B0.58Si0.42OxNy glass (N/(N+O) = 0.07) / r2SCAN+rVV10 (remark: a learned potential made the glass; the cells have voids) / mean Z*_B: 2.18 e / mean Z*_N: -1.83 e / mean Z*_O: -1.59 e / mean Z*_Si: 3.25 e